{"formula": "near-interfacial H_i defect in an a-Al2O3/a-SiO2 stack", "case": "0.3 Å from interface 2 in a-SiO2, bonded to 1 O for q = +1 and to 1 Al for q = -1", "xc": "HSE", "remark": "one site in one model; this method missed its lab check", "+1/-1 CTL referenced to the VBM of amorphous Al2O3 [eV]": 3.92, "E_C − E_t (+1/-1, a-Al2O3) [eV]": 1.52, "+1/-1 CTL referenced to the VBM of amorphous SiO2 [eV]": 4.40, "E_C − E_t (+1/-1, a-SiO2) [eV]": 3.07}